Simulation summary

Task: estimate the r2SCAN result for a Ga atom (bonded to 4 O; 3.57 Å from the defect) at an O vacancy holding one H (charge -1; as H on metal; the missing O was bonded to 2 In and 1 Zn; nearest metals Zn at 1.4 Å, Ga at 1.5 Å, In at 2.4 Å, Zn at 2.9 Å and Zn at 3.5 Å) in amorphous InGaZnO4 (cooled at 3 K/ps) (remark: such values missed their lab check; a learned potential made the glass; metals trap two of the electrons, and in HSE06 such forms are almost never as stable as charge +1).
Answer: ⁷¹Ga quadrupole coupling constant (C_Q) -28.5 MHz and η (EFG) 0.74